[Pt(C₂H₃O₂)₂(H₂O)₂] (solvent: water), square planar, singlet, ligand bound by 2 carboxyl O; ligand, in any protonation state: acetate; B3LYP-D4/C-PCM with no outer waters; d(Pt–O_carboxyl): 2.021 angstrom; r(Pt–O_water): 2.060 angstrom